Ta2Te3 (space group C2/m)
functional: vdW-DF-cx
density: 9.65 g/cm³
energy above competing phases: -10 meV/atom
states at Fermi level: 0.47 per eV per atom

MgO3V (space group P-1)
functional: r²SCAN
bulk modulus: 175 GPa